First-principles data

DFT (PBE) gives GaNbO6Pb2 (Amm2, orthorhombic) a calculated direct band gap of 2.265 eV.